compound; symmetry; case; theory; remark; result
TiAg; Pm-3m; on the lattice of TiRu; MACE-MPA-0 (machine-learned potential); -; "elastic constant C11 233.8 GPa; elastic constant C12 244.1 GPa; elastic constant C44 106.0 GPa"
tetragonal Nb6Ta; No. 139; -; SevenNet-l3i5 (machine-learned potential); -; "elastic constant C11 228.4 GPa; elastic constant C12 154.0 GPa; elastic constant C13 154.2 GPa; elastic constant C33 231.1 GPa; elastic constant C44 -1.19 GPa"
rhombohedral Bi2ZnK2Na2; No. 166; -; GGA-PBEsol; -; "elastic constant C11 23.48 GPa; elastic constant C12 7.57 GPa; elastic constant C13 7.57 GPa; elastic constant C33 33.44 GPa; elastic constant C44 -4.06 GPa"
tetragonal AlCs3F6; No. 87; -; GGA-PBEsol; -; "elastic constant C11 48.94 GPa; elastic constant C12 32.01 GPa; elastic constant C13 24.10 GPa; elastic constant C33 67.17 GPa; elastic constant C44 -4.62 GPa"
tetragonal AlAgRhTi; No. 119; -; PET-OMat-S (machine-learned potential); doubtful: the cell is unstable against strain in DFT; "elastic constant C11 137.0 GPa; elastic constant C12 183.8 GPa; elastic constant C13 114.8 GPa; elastic constant C33 207.0 GPa; elastic constant C44 19.56 GPa"
cubic Al2NiPt; No. 225; -; SevenNet-0 (machine-learned potential); -; "elastic constant C11 148.2 GPa; elastic constant C12 153.7 GPa; elastic constant C44 20.27 GPa"
hexagonal NiCoFe6; No. 187; -; MACE-MPA-0 (machine-learned potential); -; "elastic constant C11 78.89 GPa; elastic constant C12 225.6 GPa; elastic constant C13 60.50 GPa; elastic constant C33 255.5 GPa; elastic constant C44 28.97 GPa"
rhombohedral CuScTe2; No. 166; -; MACE-MPA-0 (machine-learned potential); -; "elastic constant C11 79.26 GPa; elastic constant C12 43.73 GPa; elastic constant C13 44.00 GPa; elastic constant C33 107.0 GPa; elastic constant C44 -8.21 GPa"
Sc2Y2GaP5; R-3m; -; PET-OMAD-S (machine-learned potential); -; "elastic constant C11 121.5 GPa; elastic constant C12 90.83 GPa; elastic constant C13 62.46 GPa; elastic constant C33 148.7 GPa; elastic constant C44 -44.50 GPa"
trigonal Cu2ZnBaP2; No. 164; -; SevenNet-0 (machine-learned potential); -; "elastic constant C11 106.3 GPa; elastic constant C12 78.95 GPa; elastic constant C13 57.53 GPa; elastic constant C33 124.4 GPa; elastic constant C44 10.23 GPa"
LiRuO3; R-3; -; SevenNet-l3i5 (machine-learned potential); -; "elastic constant C11 139.2 GPa; elastic constant C12 82.86 GPa; elastic constant C13 27.44 GPa; elastic constant C33 66.93 GPa; elastic constant C44 -0.09 GPa"
tetragonal TaAsSe; No. 129; -; MACE-MPA-0 (machine-learned potential); doubtful: the cell is unstable against strain in DFT; "elastic constant C11 103.3 GPa; elastic constant C12 138.4 GPa; elastic constant C13 103.2 GPa; elastic constant C33 172.8 GPa; elastic constant C44 53.95 GPa"
tetragonal Cr2PbSrO8; No. 119; using the SrCaCr2O8 cell parameters; GGA-PBEsol; -; "elastic constant C11 157.6 GPa; elastic constant C12 35.42 GPa; elastic constant C13 59.06 GPa; elastic constant C33 232.5 GPa; elastic constant C44 19.51 GPa"
cubic Pd3LaB; No. 221; -; HSE06 hybrid DFT; doubtful: the cell is unstable against strain in DFT; "elastic constant C11 160.4 GPa; elastic constant C12 120.5 GPa; elastic constant C44 -52.61 GPa"
tetragonal Lu2Ca2O5; No. 123; -; SOGGA; doubtful: the cell is unstable against strain in DFT; "elastic constant C11 148.7 GPa; elastic constant C12 157.8 GPa; elastic constant C13 71.44 GPa; elastic constant C33 142.2 GPa; elastic constant C44 21.03 GPa"
tetragonal AlAu5; No. 123; -; PET-OMat-S (machine-learned potential); -; "elastic constant C11 116.9 GPa; elastic constant C12 108.6 GPa; elastic constant C13 126.7 GPa; elastic constant C33 186.9 GPa; elastic constant C44 -25.80 GPa"